## gas-phase protolysis MoCp2Cl2 + CH3OH → Mo(CH3O)CpCl2 + CpH
ωB97X-D3(BJ) results
newly formed Mo–O bond distance in product 1: 1.86 Å
Mayer bond order between the newly bonded Mo and O atoms in the first product: 1.02
Hirshfeld partial charge on the Mo atom of the first product: 0.61 e
d(H–C) of the new bond in the second product: 1.11 Å
Mayer bond order (MBO) of the newly formed H–C bond in the second product: 0.92